## stibnite Sb2S3 in Pnma
G0W0 with spin-orbit coupling results
computed Eg: 1.86 eV
experimental value: band gap 1.7 eV (0 K)

## C2H6S2 in P2_1/c
r²SCAN+D4 results
formation energy per atom: -0.14 eV per atom

## pyrite-type NiS2 in Pa-3
r²SCAN results
site magnetic moment (max.): 1.31 μB
magnetisation μ0M: 0.00 T
FM stabilisation energy against the most favourable competing order: -89.7 meV per magnetic atom
experimental value: ordered moment 1.17 μB (for Ni)

## Ni7Fe5(31-2) surface in C2/m
r²SCAN results
work function φ: 4.90 eV